DD-PBE0 on HSE06 geometries run on 4H-SiC in P63mc, As on Si's site next to Mg on Si's site, 4H polytype, charge +1, spin 1, on the hexagonal site of Si and the quasi-cubic site of Si, about Cs symmetry, nucleus: Mg with 4 C at 2.07 to 2.13 Å, part of the defect, 2.13 Å from the atom with the most spin (remark: the isotropic part lacks core polarization) finished: A_iso(²⁵Mg) = 6.90 MHz, anisotropic ²⁵Mg hyperfine coupling constant b (A∥ = a + 2b) = 1.69 MHz
r2SCAN on HSE06 geometries run on BN in F-43m, C on N's site next to Mg on B's site, charge +1, spin 1/2, about C1 symmetry, nucleus: Mg with 3 N at 1.86 to 1.93 Å and 1 C at 1.92 Å, part of the defect, 1.93 Å from the atom with the most spin (remark: probably depends on the cell's size; the isotropic part lacks core polarization) finished: A_iso(²⁵Mg) = 5.74 MHz, anisotropic ²⁵Mg hyperfine coupling constant b (A∥ = a + 2b) = -1.62 MHz
r2SCAN on HSE06 geometries run on MgO (magnesium oxide), vanadium at the Mg position, charge +2, spin 1/2, about D4h symmetry, nucleus: Mg with 6 O at 2.06 to 2.13 Å, 3.01 Å from the atom with the most spin, mean of 4 alike (remark: the isotropic part lacks core polarization) finished: A_iso(²⁵Mg) = -1.63 MHz, anisotropic ²⁵Mg hyperfine coupling constant b (A∥ = a + 2b) = -0.21 MHz
PBEsol on HSE06 geometries run on monoclinic hafnia in P2₁/c, nearest-neighbor Ta_Hf–Mg_Hf pair, charge 0, spin 1/2, about C1 symmetry, nucleus: Mg with 6 O at 2.01 to 2.25 Å, part of the defect, 2.16 Å from the atom with the most spin (remark: this charge is never the stable one; the isotropic part lacks core polarization) finished: A_iso(²⁵Mg) = 2.00 MHz, anisotropic ²⁵Mg hyperfine coupling constant b (A∥ = a + 2b) = -0.17 MHz
HSE06 hybrid DFT run on AlN (aluminum nitride), nearest-neighbor Mg_Al–Ca_Al pair, charge -1, spin 1/2, about Cs symmetry, nucleus: Mg with 4 N at 2.00 to 2.08 Å, part of the defect, 2.08 Å from the atom with the most spin (remark: the isotropic part lacks core polarization) finished: A_iso(²⁵Mg) = 3.19 MHz, anisotropic ²⁵Mg hyperfine coupling constant b (A∥ = a + 2b) = -0.37 MHz
PBEsol on HSE06 geometries run on HfZrO₄ (HZO) in Pc, nearest-neighbor Va_O–Mg_Hf pair, polar orthorhombic phase, Hf and Zr in alternate (001) planes, charge -1, spin 1/2, on the O site with 2 Hf and 1 Zr at a mean 2.11 Å, about C1 symmetry, nucleus: Mg with 5 O at 2.09 to 2.19 Å, part of the defect, 3.97 Å from the atom with the most spin (remark: the isotropic part lacks core polarization) finished: A_iso(²⁵Mg) = -12.8 MHz, anisotropic ²⁵Mg hyperfine coupling constant b (A∥ = a + 2b) = -0.76 MHz